Simulation summary

With DFT (r2SCAN), we obtain for monoclinic BBi3N in P2, monoclinic a volumetric mass density of 8.29 g/cm³, an energy relative to competing phases of 34 meV per atom, a cohesive energy Ec of 4.08 eV/atom and a total DOS at the Fermi energy of 0.051 per eV per atom.

Calculations on monoclinic VTcO4 in Pc, monoclinic with r2SCAN+U yield a volumetric mass density of 5.69 g/cm³.

Calculations on hexagonal LaTc3Si2 in P6/mmm, hexagonal with DFT (r2SCAN) yield a volumetric mass density of 7.82 g/cm³, a cohesive energy Ec of 5.74 eV/atom and a total DOS at the Fermi energy of 1.03 per eV per atom.

With DFT (r2SCAN), we obtain for TiVCu2Sn2 in P63/mmc a volumetric mass density of 7.79 g/cm³, a cohesive energy Ec of 4.06 eV/atom and a total DOS at the Fermi energy of 0.213 per eV per atom.

Calculations on monoclinic Li4Sn3O8 in C2/m, monoclinic with DFT (r2SCAN) yield a volumetric mass density of 5.17 g/cm³, an energy relative to competing phases of 86 meV per atom and a cohesive energy Ec of 4.52 eV/atom.

Calculations on A-gadolinia with DFT (PBE) yield a volumetric mass density of 8.33 g/cm³, an energy relative to competing phases of 51 meV per atom and a cohesive energy Ec of 6.76 eV/atom. In the lab, Gd2O3 (Ia-3) shows a density of 7.41 g/cm³ (288 to 298 K).

Calculations on CuGaI4 in P-42c with r2SCAN+rVV10 yield a volumetric mass density of 5.05 g/cm³, an energy relative to competing phases of -18 meV per atom and a cohesive energy Ec of 2.62 eV/atom.

Calculations on tetragonal LaFe2Si2 in I4/mmm, tetragonal with DFT (r2SCAN) yield a volumetric mass density of 5.94 g/cm³, an energy relative to competing phases of 26 meV per atom, a cohesive energy Ec of 5.00 eV/atom and a total DOS at the Fermi energy of 0.53 per eV per atom.

With DFT (r2SCAN), we obtain for triclinic RuSi4P4 in P1, triclinic a volumetric mass density of 3.70 g/cm³, an energy relative to competing phases of -76 meV per atom and a cohesive energy Ec of 4.69 eV/atom.

With DFT (r2SCAN), we obtain for tetragonal AgAuS in I41/amd, tetragonal a volumetric mass density of 7.36 g/cm³, an energy relative to competing phases of 26 meV per atom and a cohesive energy Ec of 3.16 eV/atom. Experimentally, AgAuS (petrovskaite) has a density of 9.44 g/cm³ (X-ray density).

With r2SCAN+U, we obtain for tetragonal CsFe2O4 in I-4, tetragonal a volumetric mass density of 3.81 g/cm³ and an energy relative to competing phases of 145 meV per atom.

Calculations on tetragonal Y5Pd2Pb in I4/mcm, tetragonal with DFT (PBE) yield a volumetric mass density of 6.78 g/cm³, an energy relative to competing phases of 17 meV per atom, a cohesive energy Ec of 4.56 eV/atom and a total DOS at the Fermi energy of 1.06 per eV per atom.